Calculated properties

Q: What does DFT-HSE06 give for a substitutional Ge impurity at the In site (10-fold site) in NiIn5 [#140] (1-in-20 replacement) (remark: doubtful)?
A: The density of states within about 0.4 eV of the Fermi energy is 0.274 states/eV per atom.

Q: What does r²SCAN+SOC give for a (10-10) slab of BaPd2Ga [#194] (7.6 Å thin film) (remark: doubtful)?
A: The density of states within about 0.2 eV of the Fermi energy is 0.625 states/eV per atom.

Q: What does DFT-r2SCAN give for a neutral Br monovacancy (site 6 of 6) in CsLi2YBr6 [#1] (vs. pure elements, 30 atoms/cell)?
A: The formation enthalpy is 4.35 eV.

Q: What does WC give for a (010) slab of HfZr2Rh2NiAl3 [#38] (12.1 Å thin film)?
A: The density of states within about 0.2 eV of the Fermi energy is 0.764 states/eV per atom.

Task: estimate the HISS result for a (100) slab of MgPtPd4 [#65] (5.9 Å thin film).
Answer: computed electronic band gap 0.00 eV

Q: What does DFT-r2SCAN give for a substitutional Y impurity at the La site in La2IrRh3Ga4 [#21] (1-in-6 replacement)?
A: The unit cell dimension a is 6.074 Å, the lattice constant b is 6.082 Å, the unit-cell edge length c is 10.08 Å, the average bond length at the dopant site (18 nearest neighbors) is 3.336 Å and the change in cell volume per atom is -1.022 %.

Q: What does SG4 give for CdNb2O6 [#38]?
A: The volume is 19.6 A^3/atom.

Task: estimate the BEEF-vdW result for Cu substituting for Pd in BaPdAg2In4 [R-3m] (1 in 4) (remark: doubtful: it includes the strain energy of another functional's geometry).
Answer: substitution energy E_sub 1.19 eV

Q: What does MS1 give for a (11-20) slab of LaYGeSe [#160] (8.4 Å thin film)?
A: The density of states within about 0.2 eV of the Fermi energy is 0.429 states/eV per atom.

Q: What does DFT-HSE06 give for a film with its surfaces parallel to the (100) planes of CaCu9Cd2 (approximately 8 Å thick, with Zn on the outermost Cd sites) (remark: doubtful)?
A: The density of states within about 0.2 eV of the Fermi energy is 0.251 states/eV per atom.

Task: estimate the SevenNet-0 (machine-learned potential) result for AgZn4 [#87].
Answer: formation enthalpy -0.05 eV/atom

Q: What does DFT (LDA) give for a neutral Hf monovacancy (site 3 of 3) in Hf3Ta3NbC7 [#1] (vs. pure elements, 28 atoms/cell) (remark: doubtful: it includes the strain energy of another functional's geometry)?
A: The formation enthalpy is 7.34 eV.

Task: estimate the DFT-r2SCAN result for Ti2Ta2C3 [C2/m].
Answer: formation enthalpy -0.93 eV/atom

Task: estimate the PET-OMat-S (machine-learned potential) result for the (11-20) surface of Co2N [P-31m] (6.9 Å film).
Answer: surface energy γ 1.60 J m-2

Q: What does GAM give for a (110) slab of Hf2AgCu [#99] (9.4 Å thin film)?
A: The work function Φ is 4.10 eV.

Q: What does DFT-PBEsol give for the (11-20) surface of PbSnSe2 [R-3m] (8.5 Å film)?
A: The surface energy γ is 0.33 J m-2.